Calculated properties

Compound, Symmetry, Case, Theory, Computed widest DOS gap near the Fermi level E_F [eV], Computed E_gap (HOMO-LUMO) [eV], experimental value
Zn2Mg5O7, #2, "neutral antisite Zn on the Mg sublattice (Zn_Mg) (site 3 of 3), simulation box of 28 atoms", PBE0@PBE, 5.139, 5.139, -
magnesium arsenide, #137, -, PBEsol, 1.192, 1.192, "Mg3As2 (cubic, Ia-3): band gap 2.6 eV"